Computed values

We ran r²SCAN on orthorhombic GePtSiY (Cmcm, No. 63) and found that its average interband contribution to Im(ε) in the 800–2500 nm range is 32. When Ca2PtGe2 (P4/mbm) is calculated with r²SCAN, the average interband contribution to Im(ε) in the 800–2500 nm range is 11. We ran r²SCAN on LaNiBN (P4/nmm) and found that its average interband contribution to Im(ε) in the 800–2500 nm range is 18. We ran r²SCAN on orthorhombic GaRu3Ta2 (Cmmm, No. 65) and found that its average interband contribution to Im(ε) in the 800–2500 nm range is 19. We ran r2SCAN+rVV10 on hexagonal La3Sb5Ti (P63/mcm, No. 193) and found that its average interband contribution to Im(ε) in the 800–2500 nm range is 21. When ScAlGe2 (I4/mmm) is calculated with r²SCAN, the average interband contribution to Im(ε) in the 800–2500 nm range is 48. We ran r²SCAN on ZrGa (Cmcm) and found that its average interband contribution to Im(ε) in the 800–2500 nm range is 23. When monoclinic Ga2La5Sn5 (C2/m, No. 12) is calculated with r²SCAN, the average interband contribution to Im(ε) in the 800–2500 nm range is 30.